1. Cu2BrI (space group R3m): PBEsol cell volume per atom 24.4 A^3/atom